Simulation summary

[r²SCAN+rVV10] Ba12Pd5Cu (C2/m): shear modulus = 6 GPa, elastic modulus = 15 GPa
[r²SCAN] α-Zr5Si4, isolated Au impurity: Au solution enthalpy = 0.19 eV, enthalpy of solution of Au at saturation = 0.80 eV, change in crystal volume on incorporating a single gold impurity = 6.6 Å³